Computed values

| formula | space group | system | theory | remark | result | measured |
|---|---|---|---|---|---|---|
| Li2AcInSe3S | Cm | - | DFT (r2SCAN) | - | harmonic average of the effective mass of holes over crystal directions 0.714 m0 | - |
| Cd5SSe3Te | R3m | - | TASK | - | calculated energy band gap 1.3 eV | - |
| BaAl2PtAu | I4mm | - | hybrid DFT (HSE06) | - | lowest optical-branch frequency at the BZ center (negative for an imaginary mode) 74.85 1/cm | - |
| ReTiMo2Te8 | Pmm2 | - | rVV10 | without LO-TO splitting | maximum zone-center phonon frequency (no LO-TO splitting) 265 1/cm | - |
| gamma-WO3 | - | +2% [010] uniaxial strain | DFT-PBEsol | doubtful: the cells may differ in a second way, such as a distortion that only some of them made, so their differences needn't come from the stated change | lowest optical-branch frequency at the BZ center (negative for an imaginary mode) 30.12 1/cm | - |
| La2Zn2GeSn | P-6m2 | - | hybrid DFT (HSE06) | - | elastic stiffness constant C33 101.8 GPa; elastic stiffness constant C44 52.96 GPa; polycrystalline Poisson's ratio ν (Hill average) 0.201; longitudinal wave velocity of the polycrystalline aggregate 4.556 km/s; transverse sound velocity v_t of the polycrystalline aggregate 2.787 km/s; Debye temperature from elastic constants 313.9 K | - |
| As4Se3 | R-3m | pressurized to 1.5 GPa | r²SCAN+D3(BJ) | - | unit-cell parameter a 3.740 Å; unit-cell edge length c 38.00 Å; mass density 5.806 g/cm^3; mean nearest-neighbor separation 2.602 Å | - |
| ZrPt2S3Se3 | P3m1 | - | rVV10 | - | formation enthalpy -0.8 eV/atom | - |
| Al2SiO5 | Cmcm | - | DFT (r2SCAN) | - | ε_∞ (isotropic average) 2.947; mean long-wavelength refractive index 1.717 | Al2SiO5 (sillimanite, Pnma): refractive index 1.65 (average over directions) |
| FeCo2PdN | P4/mmm | +2.25% shear deformation between [110] and [001] | DFT-PBEsol | - | density of electronic states g(E) within roughly 0.2 eV on either side of the Fermi level 0.915 states/eV per atom; spin polarisation near the Fermi level -60.35 %; max. atomic spin moment m_s 2.506 μB; strain energy per atom 1.532 meV per atom; σ_shear 2.037 GPa | - |
| SrCaN4 | C2 | -1% [010] uniaxial strain | optB88-vdW | - | calculated energy band gap 0.0 eV | - |
| ZrSi2 | I4/mmm | - | hybrid DFT (HSE06) | - | density of electronic states g(E) within roughly 0.2 eV on either side of the Fermi level 0.606 states/eV per atom; average Fermi velocity 5.901 10⁵ m/s | - |
| YTiMoIr2 | I-4m2 | - | MS-B86bl | - | cell volume per atom 19 A^3/atom | - |
| SrPdIrGe2 | I-4m2 | - | hybrid DFT (HSE06) | - | formation enthalpy -0.7 eV/atom | - |
| SrAl2GaSi | I4mm | - | vdW-DF3-opt2 | - | calculated energy band gap 0.0 eV | - |
| KNaIn2I3Br | Pm | - | TASK | - | electron effective mass 0.86 m0 | - |
| Hg4Zn3Se2Te5 | R3m | - | BEEF-vdW | - | cell volume per atom 33 A^3/atom | - |
| NbMnRuIr | F-43m | ε_biax = +0.5% in the (111) plane | HSE12s | - | cell volume per atom 15 A^3/atom | - |
| ZrGeO4 | Cmmm | - | DFT (LDA) | - | harmonic average of the effective mass of holes over crystal directions 1.688 m0 | - |
| HfCoGe2 | P4/nmm | - | DFT (LDA) | - | formation enthalpy -0.6 eV/atom | - |
| PbSn4O9 | C2 | - | DFT-PBEsol | - | calculated minimum direct band gap 2.494 eV | - |
| Ag2InAlS2Se2 | C2 | - | PET-OMat-S (machine-learned potential) | without LO-TO splitting | maximum zone-center phonon frequency (no LO-TO splitting) 402 1/cm | - |
| Ag2LaAs2 | P-3m1 | - | DFT (r2SCAN) | - | mass density 7.179 g/cm^3; mean nearest-neighbor separation 2.746 Å; unit-cell parameter a 4.385 Å; unit-cell edge length c 7.006 Å; mean Ag-site bond distance (CN = 4) 2.676 Å | - |
| Cu2CoCrO4 | C2/m | ε_biax = -2.4% in the (001) plane | HISS | - | max. atomic spin moment m_s 2.560 μB; strain energy per atom 13.09 meV per atom; mean in-plane stress (negative in compression) -8.793 GPa | - |